Calculated properties

r2SCAN+rVV10 gives TaNi2Te3 [P2_1/m] a layer spacing in the crystal of 6.95 Å and a shortest contact between layers of 3.88 Å.

r2SCAN+rVV10 gives C8H6AgN3O2 [P2_1/c] a layer spacing in the crystal of 11.35 Å and a shortest contact between layers of 2.27 Å.

r2SCAN+rVV10 predicts that C2H7NaO4S2 [Pna2_1] has a layer spacing in the crystal of 11.68 Å and a shortest contact between layers of 2.29 Å.

r2SCAN+rVV10 predicts that ScSe2S [Cmcm] has a layer spacing in the crystal of 11.43 Å and a shortest contact between layers of 4.00 Å.